DFT results

With HISS+SOC, we obtain for PbAl$_{2}$ZrO$_{6}$ (#164) a CBM effective mass of 1.27 m₀.
With PBEsol+DMFT, we obtain for a neutral Ru-on-Na antisite in NaSr2RuO6 (P21/c) (40-atom cell) a largest persistent d-electron local moment in the paramagnet of 2.396 μB and a largest unscreened (instantaneous) d-shell local moment of 2.714 μB.